Calculated properties

According to GGA-PBE, In3I2Br in P-6m2 has a hole mass (harmonic mean over directions) of 0.252 m_e, a shear modulus (Hill average) of 4.58 GPa, a Young's modulus (Hill average) of 12.44 GPa, an elastic constant C11 of 17.04 GPa and an elastic constant C12 of 11.54 GPa.

According to DFT-LDA, Cs2LiSbCl6 in P4/mmm (on the lattice of Cs2LiSbBr6) has a mean distance to the nearest neighbour of 2.811 Å and a mean distance from the Cl site to its 2 nearest neighbours of 2.716 Å.